DFT results

thortveitite-type Mg2As2O7 (C2/m), (110) surface, 5.2 Å film / HSE06 / ionisation energy: 8.98 eV
Ga3Al9O17N (P1) / LDA / max. atomic spin moment ms: 0.884 μB
AgTlTe (Pnma), (010) surface, 9.9 Å film / HSE06@PBE / electron affinity: 3.38 eV
CdAlCrS4 (Imma) / PBE (remark: doubtful) / harmonic average of the effective mass of holes over crystal directions: 0.929 m_e
TiVO4 (Pc), O_{i}[0], 36-atom cell, from the pure elements / LDA (remark: doubtful: it includes the strain energy of another functional's geometry) / ΔEf: 0.97 eV
Mn3Zn2Al (P4/mmm) / MACE-MPA-0 (machine-learned potential) / Voigt–Reuss–Hill shear modulus: 66.21 GPa / modulus of elasticity (Hill average): 167.7 GPa / single-crystal elastic constant C11: 206.9 GPa / single-crystal elastic constant C12: 51.36 GPa / single-crystal elastic constant C13: 103.0 GPa / single-crystal elastic constant C33: 148.8 GPa
TaNb2CN2 (Imm2), under +1.5% of biaxial strain in the (001) plane (on the ordered crystal's own axes) / PBEsol / lattice parameter a: 3.148 angstrom / b: 4.445 angstrom / c-axis lattice parameter: 9.339 angstrom
CsAlO2 (I41/amd), Si substituting for Al, under -1% of biaxial strain in the (001) plane, 1 in 8 / LDA (remark: doubtful: it includes the strain energy of another functional's geometry) / ΔE_sub: 2.92 eV
beta-TaNO (P21/c), (001) surface, 7.7 Å film / PBE / ⟨dNN⟩: 1.957 angstrom / film thickness (nucleus to nucleus): 7.330 angstrom / minimum interatomic distance: 1.917 angstrom
Cd2Mg3ZnO6 (Cm) / PBE / cell volume per atom: 13.7 A^3/atom
rhombohedral Sb (R-3m), (11-20) surface, 4.4 Å film / revPBE+D3(BJ) (remark: doubtful: it includes the strain energy of another functional's geometry) / surface energy per unit area: 0.66 J m⁻²
ZrTaC2 (R-3m) / PBE (remark: doubtful: it includes the strain energy of another functional's geometry) / formation energy per atom: -0.87 eV per atom
Hf3ZrO8 (P21) / LDA (remark: doubtful: it includes the strain energy of another functional's geometry) / formation energy per atom: -3.94 eV per atom
hcp ruthenium, (10-10) surface, 4.7 Å film / PBE (remark: doubtful: it includes the strain energy of another functional's geometry) / surface energy per unit area: 2.81 J m⁻²
CGeSi6 (P3m1), (11-20) surface, 9.2 Å film / PBE / ⟨dNN⟩: 2.178 angstrom / film thickness (nucleus to nucleus): 8.342 angstrom / minimum interatomic distance: 1.797 angstrom
TaW2Mo (Cmm2), (010) surface, 6.8 Å film / r2SCAN / workfunction: 4.83 eV